| Crystal | Symmetry | System | Theory | Remark | Specific surface energy [J/m2] | expt. |
|---|---|---|---|---|---|---|
| Heusler MnNi2Sb | Fm-3m | (110)-oriented surface, 8.4 Å thick | MACE-MPA-0 (machine-learned potential) | - | 0.9 | - |
| FeB-type lanthanum monosilicide | - | (001)-oriented surface, 8.9 Å thick | SevenNet-l3i5 (machine-learned potential) | - | 0.8 | - |
| ordered In0.25Al0.75 | Pmmm | (110)-oriented surface, 9.6 Å thick | PET-OMat-S (machine-learned potential) | - | 0.5 | - |
| θ-Al2Cu | I4/mcm | (101)-oriented surface, 9.4 Å thick | r²SCAN+D3(BJ) | doubtful: it includes the strain energy of another functional's geometry | 1.5 | - |
| MgLiSn | F-43m | (110)-oriented surface, 6.7 Å thick | DFT-LDA | doubtful: it includes the strain energy of another functional's geometry | 0.7 | - |
| hcp cobalt | - | (0001)-oriented surface, 13.9 Å thick | MEAM (force field) | - | 2.1 | Co (β (HCP), P63/mmc): mean surface energy 2.1 J/m² |
| zinc-blende cadmium sulfide | - | (110)-oriented surface, 10.3 Å thick | DFT (PBE) | doubtful: it includes the strain energy of another functional's geometry | 0.4 | - |
| rhombohedral lanthanum gallate | - | (11-20)-oriented surface, 8.4 Å thick | MACE-MPA-0 (machine-learned potential) | - | 0.9 | - |
| AgNiIn | I4mm | (100)-oriented surface, 9.4 Å thick | DFT (PBEsol) | - | 1.2 | - |
| InGaPAs | R3m | (11-20) surface, 4.1 Å film | SevenNet-l3i5+D3(BJ) (machine-learned potential) | - | 0.7 | - |
| Ir2Al9 | P21/c | (001)-oriented surface, 4.4 Å thick | RPBE | doubtful: it includes the strain energy of another functional's geometry | 1.5 | - |
| Co2ZrSi2 | I4/mmm | (100)-oriented surface, 5.6 Å thick | DFT (PBEsol) | - | 2.9 | - |
| scheelite-type lutetium orthovanadate | - | (001)-oriented surface, 5.5 Å thick | DFT (r2SCAN) | - | 0.8 | - |
| chalcopyrite silver gallium telluride | - | (110)-oriented surface, 6.7 Å thick | DFT-LDA | doubtful: it includes the strain energy of another functional's geometry | 0.4 | - |
| MgSb2 | P21/m | (010) surface, 10.1 Å film | optB88-vdW | doubtful: it includes the strain energy of another functional's geometry | 0.6 | - |
| C40 niobium disilicide | P6422 | (0001)-oriented surface, 4.4 Å thick | DFT (r2SCAN) | doubtful: it includes the strain energy of another functional's geometry | 2.2 | - |
| AuSn2 | Fm-3m | (111)-oriented surface, 11.5 Å thick | PET-OMat-S (machine-learned potential) | - | 0.3 | - |
| yttrium scandate | P21/m | (010)-oriented surface, 5.6 Å thick | DFT (r2SCAN) | - | 1.4 | - |
| LaRhGe3 | I4mm | (100) surface, 8.9 Å film | DFT (PBE) | - | 0.9 | - |
| sphalerite-type cadmium telluride | - | (110)-oriented surface, 6.9 Å thick | revPBE+D3 | doubtful: it includes the strain energy of another functional's geometry | 0.4 | - |
| HfZrN | Pmn21 | (100)-oriented surface, 6.6 Å thick | DFT (PBE) | - | 2.2 | - |
| Ti | Fm-3m | (001) surface, 10.3 Å film | DFT-LDA | - | 1.9 | Ti (phase not stated): mean surface energy 1.69 J/m² (solid-vapor, at the melting point) |
| Ga3PAsSb | P3m1 | (11-20) surface, 4.1 Å film | PET-MAD-S 1.6+D3(BJ) (machine-learned potential) | - | 0.6 | - |
| BaFe2OS2 | Pmmn | (100)-oriented surface, 7.7 Å thick | DFT (PBEsol) | - | 0.5 | - |